Relaxed structures from a DFT study of H2O adsorbed on Ir(111) precovered with 2.5 Me-amd per nm²

They can include metastable forms and reference structures, such as a clean host or a free molecule. Learned potentials proposed many of the starting structures, and made any amorphous part.

A slab (C16H38Ir150N8O), relaxed in rev-vdW-DF2 with the first 100 atoms held:
213
Lattice="13.643 0 0 -6.8215 11.8152 0 0 0 30" pbc="T T F"
Ir 1.364 0.788 6
Ir 4.093 0.788 6
Ir 6.821 0.788 6
Ir 9.55 0.788 6
Ir 12.279 0.788 6
Ir 0 3.151 6
Ir 2.729 3.151 6
Ir 5.457 3.151 6
Ir 8.186 3.151 6
Ir 10.914 3.151 6
Ir -1.364 5.514 6
Ir 1.364 5.514 6
Ir 4.093 5.514 6
Ir 6.822 5.514 6
Ir 9.55 5.514 6
Ir -2.729 7.877 6
Ir 0 7.877 6
Ir 2.729 7.877 6
Ir 5.457 7.877 6
Ir 8.186 7.877 6
Ir -4.093 10.24 6
Ir -1.364 10.24 6
Ir 1.364 10.24 6
Ir 4.093 10.24 6
Ir 6.822 10.24 6
Ir 0 0 8.228
Ir 2.729 0 8.228
Ir 5.457 0 8.228
Ir 8.186 0 8.228
Ir 10.914 0 8.228
Ir -1.364 2.363 8.228
Ir 1.364 2.363 8.228
Ir 4.093 2.363 8.228
Ir 6.822 2.363 8.228
Ir 9.55 2.363 8.228
Ir -2.729 4.726 8.228
Ir 0 4.726 8.228
Ir 2.729 4.726 8.228
Ir 5.457 4.726 8.228
Ir 8.186 4.726 8.228
Ir -4.093 7.089 8.228
Ir -1.364 7.089 8.228
Ir 1.364 7.089 8.228
Ir 4.093 7.089 8.228
Ir 6.821 7.089 8.228
Ir -5.457 9.452 8.228
Ir -2.729 9.452 8.228
Ir 0 9.452 8.228
Ir 2.729 9.452 8.228
Ir 5.457 9.452 8.228
Ir 0 1.575 10.456
Ir 2.729 1.575 10.456
Ir 5.457 1.575 10.456
Ir 8.186 1.575 10.456
Ir 10.914 1.575 10.456
Ir -1.364 3.938 10.456
Ir 1.364 3.938 10.456
Ir 4.093 3.938 10.456
Ir 6.822 3.938 10.456
Ir 9.55 3.938 10.456
Ir -2.729 6.301 10.456
Ir 0 6.301 10.456
Ir 2.729 6.301 10.456
Ir 5.457 6.301 10.456
Ir 8.186 6.301 10.456
Ir -4.093 8.665 10.456
Ir -1.364 8.665 10.456
Ir 1.364 8.665 10.456
Ir 4.093 8.665 10.456
Ir 6.821 8.665 10.456
Ir -5.457 11.027 10.456
Ir -2.729 11.027 10.456
Ir 0 11.027 10.456
Ir 2.729 11.027 10.456
Ir 5.457 11.027 10.456
Ir 1.364 0.788 12.684
Ir 4.093 0.788 12.684
Ir 6.821 0.788 12.684
Ir 9.55 0.788 12.684
Ir 12.279 0.788 12.684
Ir 0 3.151 12.684
Ir 2.729 3.151 12.684
Ir 5.457 3.151 12.684
Ir 8.186 3.151 12.684
Ir 10.914 3.151 12.684
Ir -1.364 5.514 12.684
Ir 1.364 5.514 12.684
Ir 4.093 5.514 12.684
Ir 6.822 5.514 12.684
Ir 9.55 5.514 12.684
Ir -2.729 7.877 12.684
Ir 0 7.877 12.684
Ir 2.729 7.877 12.684
Ir 5.457 7.877 12.684
Ir 8.186 7.877 12.684
Ir -4.093 10.24 12.684
Ir -1.364 10.24 12.684
Ir 1.364 10.24 12.684
Ir 4.093 10.24 12.684
Ir 6.822 10.24 12.684
Ir 0.006 0.015 14.916
Ir 10.913 0 14.879
Ir -1.348 2.355 14.917
Ir 1.363 2.361 14.913
Ir 4.093 2.361 14.881
Ir 6.825 2.38 14.92
Ir 9.551 2.383 14.911
Ir 0.014 4.717 14.915
Ir 2.716 4.714 14.914
Ir 5.473 4.721 14.917
Ir 8.184 4.726 14.911
Ir 10.9 4.717 14.913
Ir -4.091 7.091 14.884
Ir -1.361 7.104 14.914
Ir 1.367 7.086 14.883
Ir 4.098 7.103 14.911
Ir 6.819 7.105 14.918
Ir -2.708 9.443 14.917
Ir 2.744 9.444 14.916
Ir 8.165 9.446 14.918
Ir 0.002 9.452 14.909
Ir 5.459 9.45 14.91
Ir -4.092 11.811 14.883
Ir -1.34 11.802 14.914
Ir 1.349 11.803 14.915
Ir -1.379 3.966 17.049
Ir 8.201 1.546 17.054
Ir 2.764 1.558 17.066
Ir 5.436 1.579 17.064
Ir 10.907 1.556 17.062
Ir 4.088 3.923 17.063
Ir -2.74 6.303 17.063
Ir 0.005 6.308 17.064
Ir 2.73 6.304 17.061
Ir 5.448 6.273 17.06
Ir 8.201 6.331 17.055
Ir 1.381 8.636 17.051
Ir -4.094 8.669 17.063
Ir -5.441 11.034 17.07
Ir -2.763 11.044 17.06
Ir 2.742 11.04 17.066
Ir 5.442 11.057 17.052
Ir -0.005 1.588 17.194
Ir 1.352 3.946 17.203
Ir 6.821 3.932 17.197
Ir 9.545 3.932 17.198
Ir -1.364 8.671 17.202
Ir 4.099 8.661 17.198
Ir 6.819 8.656 17.203
Ir -0.006 11.026 17.193
N 0.142 1.707 19.242
N 9.362 3.918 19.248
N 7.021 3.983 19.249
N 4.279 8.707 19.249
N -0.116 10.888 19.241
N 1.247 3.772 19.253
N 6.62 8.633 19.256
N -1.235 8.83 19.251
H 12.522 0.053 19.442
H 7.294 1.077 19.384
H 11.377 3.389 19.429
H 1.779 5.782 19.445
H -2.503 7.178 19.42
H 8.638 8.118 19.431
H 2.212 8.44 19.428
H 4.974 3.631 19.459
H -3.718 10.981 19.646
H 3.623 0.556 19.888
C 0.8 2.679 19.885
C 8.196 4.062 19.887
C 5.45 8.764 19.894
C -0.622 9.834 19.892
C 7.193 0.198 20.039
C 13.282 0.586 20.034
C 10.584 3.832 20.049
C 5.797 4.072 20.041
C 3.053 8.808 20.038
C 1.772 4.872 20.061
C -1.818 7.758 20.057
C 7.832 8.51 20.068
H 5.523 5.125 20.248
H 2.827 9.86 20.302
H -6.372 11.688 20.272
H 2.813 4.687 20.386
H -2.708 4.83 20.373
H -1.044 7.058 20.425
O -3.494 11.585 20.391
H -5.476 9.486 20.466
H 1.372 11.811 20.468
H 6.488 0.456 20.848
H 10.446 3.187 20.933
H 1.142 5.064 20.947
H 7.692 7.806 20.907
H -2.394 8.154 20.911
H 12.806 0.927 20.969
H 5.877 3.516 20.99
H 3.1 8.2 20.957
C 1.071 2.508 21.365
C 8.203 4.352 21.374
C 5.447 9.003 21.389
C -0.506 9.778 21.398
H 1.355 1.468 21.569
H 7.371 5.014 21.64
H 1.894 3.148 21.696
H 9.134 4.847 21.67
H -0.41 8.744 21.748
H 6.392 9.443 21.722
H 4.641 9.692 21.666
H 0.37 10.332 21.748
H -1.403 10.221 21.863
H 0.185 2.75 21.976
H 8.104 3.432 21.973
H 5.292 8.067 21.952

A slab (C16H38Ir150N8O), relaxed in rev-vdW-DF2 with the first 100 atoms held:
213
Lattice="13.643 0 0 -6.8215 11.8152 0 0 0 30" pbc="T T F"
Ir 1.364 0.788 6
Ir 4.093 0.788 6
Ir 6.821 0.788 6
Ir 9.55 0.788 6
Ir 12.279 0.788 6
Ir 0 3.151 6
Ir 2.729 3.151 6
Ir 5.457 3.151 6
Ir 8.186 3.151 6
Ir 10.914 3.151 6
Ir -1.364 5.514 6
Ir 1.364 5.514 6
Ir 4.093 5.514 6
Ir 6.822 5.514 6
Ir 9.55 5.514 6
Ir -2.729 7.877 6
Ir 0 7.877 6
Ir 2.729 7.877 6
Ir 5.457 7.877 6
Ir 8.186 7.877 6
Ir -4.093 10.24 6
Ir -1.364 10.24 6
Ir 1.364 10.24 6
Ir 4.093 10.24 6
Ir 6.822 10.24 6
Ir 0 0 8.228
Ir 2.729 0 8.228
Ir 5.457 0 8.228
Ir 8.186 0 8.228
Ir 10.914 0 8.228
Ir -1.364 2.363 8.228
Ir 1.364 2.363 8.228
Ir 4.093 2.363 8.228
Ir 6.822 2.363 8.228
Ir 9.55 2.363 8.228
Ir -2.729 4.726 8.228
Ir 0 4.726 8.228
Ir 2.729 4.726 8.228
Ir 5.457 4.726 8.228
Ir 8.186 4.726 8.228
Ir -4.093 7.089 8.228
Ir -1.364 7.089 8.228
Ir 1.364 7.089 8.228
Ir 4.093 7.089 8.228
Ir 6.821 7.089 8.228
Ir -5.457 9.452 8.228
Ir -2.729 9.452 8.228
Ir 0 9.452 8.228
Ir 2.729 9.452 8.228
Ir 5.457 9.452 8.228
Ir 0 1.575 10.456
Ir 2.729 1.575 10.456
Ir 5.457 1.575 10.456
Ir 8.186 1.575 10.456
Ir 10.914 1.575 10.456
Ir -1.364 3.938 10.456
Ir 1.364 3.938 10.456
Ir 4.093 3.938 10.456
Ir 6.822 3.938 10.456
Ir 9.55 3.938 10.456
Ir -2.729 6.301 10.456
Ir 0 6.301 10.456
Ir 2.729 6.301 10.456
Ir 5.457 6.301 10.456
Ir 8.186 6.301 10.456
Ir -4.093 8.665 10.456
Ir -1.364 8.665 10.456
Ir 1.364 8.665 10.456
Ir 4.093 8.665 10.456
Ir 6.821 8.665 10.456
Ir -5.457 11.027 10.456
Ir -2.729 11.027 10.456
Ir 0 11.027 10.456
Ir 2.729 11.027 10.456
Ir 5.457 11.027 10.456
Ir 1.364 0.788 12.684
Ir 4.093 0.788 12.684
Ir 6.821 0.788 12.684
Ir 9.55 0.788 12.684
Ir 12.279 0.788 12.684
Ir 0 3.151 12.684
Ir 2.729 3.151 12.684
Ir 5.457 3.151 12.684
Ir 8.186 3.151 12.684
Ir 10.914 3.151 12.684
Ir -1.364 5.514 12.684
Ir 1.364 5.514 12.684
Ir 4.093 5.514 12.684
Ir 6.822 5.514 12.684
Ir 9.55 5.514 12.684
Ir -2.729 7.877 12.684
Ir 0 7.877 12.684
Ir 2.729 7.877 12.684
Ir 5.457 7.877 12.684
Ir 8.186 7.877 12.684
Ir -4.093 10.24 12.684
Ir -1.364 10.24 12.684
Ir 1.364 10.24 12.684
Ir 4.093 10.24 12.684
Ir 6.822 10.24 12.684
Ir -1.358 2.38 14.916
Ir 1.365 2.362 14.881
Ir 4.098 2.379 14.917
Ir 6.821 2.379 14.912
Ir 9.552 2.361 14.887
Ir -2.713 4.719 14.915
Ir 0 4.728 14.908
Ir 2.746 4.72 14.918
Ir 5.456 4.726 14.91
Ir 8.171 4.72 14.914
Ir -4.087 7.104 14.914
Ir -1.349 7.077 14.915
Ir 1.354 7.073 14.914
Ir 4.091 7.107 14.915
Ir 6.825 7.092 14.882
Ir -5.435 9.445 14.918
Ir -2.729 9.449 14.908
Ir 2.73 9.45 14.909
Ir 5.44 9.447 14.917
Ir 0.002 9.451 14.882
Ir -4.07 11.803 14.914
Ir -1.376 11.806 14.915
Ir 1.377 11.805 14.916
Ir 4.078 11.802 14.916
Ir 6.819 11.813 14.882
Ir 5.473 1.547 17.053
Ir 0.017 1.569 17.077
Ir 2.71 1.579 17.06
Ir 8.189 1.579 17.058
Ir 10.909 1.577 17.061
Ir 1.383 3.915 17.051
Ir 9.55 3.936 17.06
Ir -2.756 6.306 17.058
Ir 2.73 6.3 17.066
Ir 5.468 6.333 17.051
Ir 8.174 6.306 17.061
Ir -1.339 8.662 17.055
Ir 1.34 8.656 17.053
Ir 6.821 8.668 17.065
Ir -0.001 11.014 17.068
Ir -5.489 11.056 17.062
Ir 5.489 11.062 17.064
Ir -1.372 3.946 17.201
Ir 4.097 3.934 17.195
Ir 6.819 3.933 17.207
Ir -0.011 6.301 17.197
Ir -4.102 8.675 17.195
Ir 4.096 8.676 17.196
Ir -2.733 11.026 17.196
Ir 2.731 11.027 17.201
N -3.969 8.82 19.241
N 4.015 8.83 19.247
N -2.845 10.875 19.243
N 4.278 3.931 19.25
N 6.621 3.954 19.26
N -1.229 4.088 19.251
N -0.108 6.145 19.251
N 2.847 10.861 19.255
H 4.622 1.044 19.397
H 8.829 0.957 19.389
H 11.131 2.45 19.432
H 2.237 3.508 19.421
H 8.683 3.656 19.428
H 5.279 7.165 19.385
H 8.37 7.198 19.414
H 0.469 8.148 19.429
H 6.85 10.093 19.587
C 5.446 4.027 19.898
C -0.584 5.071 19.891
C -3.346 9.814 19.886
C 3.412 9.832 19.898
C 4.522 0.158 20.042
C 11.859 2.996 20.049
C 3.05 3.913 20.043
C 4.669 7.796 20.05
C 9.084 7.75 20.044
H 6.945 11.531 20.022
C 9.086 0.122 20.057
C 7.839 3.947 20.07
C 0.439 7.241 20.051
H -1.004 2.269 20.347
H 2.751 4.933 20.353
H -3.792 7.025 20.379
H 1.477 7.032 20.376
O 6.875 10.636 20.408
H -1.291 11.733 20.429
H 8.07 4.948 20.479
H 3.93 7.136 20.542
H 1.327 11.616 20.55
H 9.792 0.498 20.817
H 5.336 8.232 20.813
H 3.856 0.422 20.88
H 7.774 3.223 20.901
H 3.142 3.27 20.936
H 11.338 3.365 20.949
H -0.185 7.458 20.935
H 8.535 8.148 20.913
C 5.442 4.237 21.398
C -0.373 4.948 21.386
C -3.212 9.729 21.39
C 3.398 9.8 21.409
H -0.221 3.9 21.669
H 4.544 4.775 21.718
H 6.313 4.822 21.712
H 0.507 5.514 21.71
H -3.068 8.69 21.708
H -2.357 10.31 21.749
H 3.281 8.775 21.779
H 4.356 10.19 21.795
H 2.585 10.4 21.825
H 5.471 3.277 21.941
H -4.125 10.11 21.878
H -1.242 5.323 21.952

A slab (C16H38Ir150N8O), relaxed in rev-vdW-DF2 with the first 100 atoms held:
213
Lattice="13.643 0 0 -6.8215 11.8152 0 0 0 30" pbc="T T F"
Ir 1.364 0.788 6
Ir 4.093 0.788 6
Ir 6.821 0.788 6
Ir 9.55 0.788 6
Ir 12.279 0.788 6
Ir 0 3.151 6
Ir 2.729 3.151 6
Ir 5.457 3.151 6
Ir 8.186 3.151 6
Ir 10.914 3.151 6
Ir -1.364 5.514 6
Ir 1.364 5.514 6
Ir 4.093 5.514 6
Ir 6.822 5.514 6
Ir 9.55 5.514 6
Ir -2.729 7.877 6
Ir 0 7.877 6
Ir 2.729 7.877 6
Ir 5.457 7.877 6
Ir 8.186 7.877 6
Ir -4.093 10.24 6
Ir -1.364 10.24 6
Ir 1.364 10.24 6
Ir 4.093 10.24 6
Ir 6.822 10.24 6
Ir 0 0 8.228
Ir 2.729 0 8.228
Ir 5.457 0 8.228
Ir 8.186 0 8.228
Ir 10.914 0 8.228
Ir -1.364 2.363 8.228
Ir 1.364 2.363 8.228
Ir 4.093 2.363 8.228
Ir 6.822 2.363 8.228
Ir 9.55 2.363 8.228
Ir -2.729 4.726 8.228
Ir 0 4.726 8.228
Ir 2.729 4.726 8.228
Ir 5.457 4.726 8.228
Ir 8.186 4.726 8.228
Ir -4.093 7.089 8.228
Ir -1.364 7.089 8.228
Ir 1.364 7.089 8.228
Ir 4.093 7.089 8.228
Ir 6.821 7.089 8.228
Ir -5.457 9.452 8.228
Ir -2.729 9.452 8.228
Ir 0 9.452 8.228
Ir 2.729 9.452 8.228
Ir 5.457 9.452 8.228
Ir 0 1.575 10.456
Ir 2.729 1.575 10.456
Ir 5.457 1.575 10.456
Ir 8.186 1.575 10.456
Ir 10.914 1.575 10.456
Ir -1.364 3.938 10.456
Ir 1.364 3.938 10.456
Ir 4.093 3.938 10.456
Ir 6.822 3.938 10.456
Ir 9.55 3.938 10.456
Ir -2.729 6.301 10.456
Ir 0 6.301 10.456
Ir 2.729 6.301 10.456
Ir 5.457 6.301 10.456
Ir 8.186 6.301 10.456
Ir -4.093 8.665 10.456
Ir -1.364 8.665 10.456
Ir 1.364 8.665 10.456
Ir 4.093 8.665 10.456
Ir 6.821 8.665 10.456
Ir -5.457 11.027 10.456
Ir -2.729 11.027 10.456
Ir 0 11.027 10.456
Ir 2.729 11.027 10.456
Ir 5.457 11.027 10.456
Ir 1.364 0.788 12.684
Ir 4.093 0.788 12.684
Ir 6.821 0.788 12.684
Ir 9.55 0.788 12.684
Ir 12.279 0.788 12.684
Ir 0 3.151 12.684
Ir 2.729 3.151 12.684
Ir 5.457 3.151 12.684
Ir 8.186 3.151 12.684
Ir 10.914 3.151 12.684
Ir -1.364 5.514 12.684
Ir 1.364 5.514 12.684
Ir 4.093 5.514 12.684
Ir 6.822 5.514 12.684
Ir 9.55 5.514 12.684
Ir -2.729 7.877 12.684
Ir 0 7.877 12.684
Ir 2.729 7.877 12.684
Ir 5.457 7.877 12.684
Ir 8.186 7.877 12.684
Ir -4.093 10.24 12.684
Ir -1.364 10.24 12.684
Ir 1.364 10.24 12.684
Ir 4.093 10.24 12.684
Ir 6.822 10.24 12.684
Ir 9.566 2.349 14.917
Ir 1.362 2.38 14.908
Ir 4.096 2.364 14.884
Ir 6.823 2.362 14.882
Ir 12.266 2.35 14.912
Ir -2.726 4.724 14.885
Ir 0.001 4.723 14.91
Ir 2.715 4.716 14.916
Ir 8.186 4.725 14.881
Ir 5.455 4.75 14.92
Ir -4.089 7.112 14.915
Ir -1.352 7.078 14.92
Ir 1.351 7.079 14.913
Ir 4.092 7.091 14.91
Ir 6.804 7.084 14.917
Ir -5.443 9.444 14.916
Ir -2.731 9.449 14.908
Ir 2.749 9.44 14.914
Ir -0.001 9.453 14.88
Ir 5.44 9.461 14.95
Ir -4.076 11.806 14.91
Ir -1.38 11.802 14.92
Ir 1.366 11.813 14.887
Ir 4.096 11.811 14.924
Ir 6.809 11.802 14.909
Ir 2.729 6.293 17.044
Ir 0.027 1.594 17.051
Ir 2.739 1.583 17.055
Ir 5.47 1.594 17.069
Ir 8.165 1.57 17.071
Ir -1.4 3.933 17.059
Ir 4.102 3.922 17.068
Ir 6.832 3.918 17.067
Ir 9.539 3.954 17.065
Ir -2.738 6.28 17.069
Ir 8.198 6.279 17.059
Ir -1.335 8.663 17.051
Ir 1.345 8.677 17.059
Ir 6.842 8.668 17.052
Ir 0.012 11.021 17.078
Ir 2.679 11.024 17.064
Ir -5.462 11.057 17.05
Ir 10.918 1.573 17.193
Ir 1.372 3.945 17.202
Ir 0 6.3 17.196
Ir 5.466 6.299 17.192
Ir -4.096 8.668 17.193
Ir 4.086 8.651 17.195
Ir -2.737 11.031 17.203
Ir 5.476 11.059 17.191
N 11.066 1.431 19.246
N 0.084 6.13 19.249
N 5.325 6.442 19.246
N 4.003 8.373 19.237
N -4.004 8.817 19.244
N 5.533 11.293 19.239
N 1.24 4.094 19.252
N -2.835 10.848 19.252
H 4.68 0.995 19.443
H 8.2 7.314 19.425
H 6.469 9.434 19.429
H 2.634 2.554 19.455
H 9.611 2.916 19.457
H 6.848 5.037 19.507
H -0.584 8.101 19.456
H 3.161 10.266 19.497
H 1.203 11.482 19.57
C 11.825 0.531 19.877
C 0.554 5.051 19.887
C 4.504 7.3 19.863
C -3.336 9.783 19.888
C 10.432 2.481 20.044
C 1.831 3.018 20.045
C 5.958 5.395 20.045
C -0.573 7.168 20.04
C 8.989 7.776 20.038
C 3.169 9.293 20.006
C 6.372 10.37 19.999
C 4.56 0.103 20.073
H 2.12 8.942 20.059
H 7.394 10.774 20.141
H 7.77 1.022 20.183
H 5.289 4.522 20.178
H 1.093 2.223 20.271
H 11.138 3.303 20.27
H -1.626 6.902 20.256
H -3.951 6.969 20.32
O 7.995 0.111 20.449
H -1.262 11.652 20.457
H 3.894 0.366 20.913
H 8.517 8.185 20.948
H 10.008 2.077 20.977
H 2.272 3.391 20.984
H 6.279 5.769 21.031
H -0.043 7.367 20.986
H 3.552 9.45 21.027
H 5.932 10.125 20.981
C 4.092 7.029 21.295
C 12.113 0.715 21.352
C 0.272 4.896 21.367
C -3.123 9.662 21.382
H 4.141 5.957 21.515
H 3.06 7.361 21.462
H 13.116 0.352 21.603
H 12.059 1.771 21.635
H -0.701 5.334 21.622
H 0.248 3.839 21.652
H -3.107 8.612 21.693
H -2.168 10.116 21.672
H 11.384 0.165 21.971
H 1.036 5.395 21.988
H 4.734 7.554 22.023
H -3.92 10.17 21.952
